Computed values

We ran DFT (r2SCAN) on calcite LuBO₃ (space group R-3c, No. 167) and found that its high-frequency dielectric constant ε∞ (r2SCAN) is 3.26.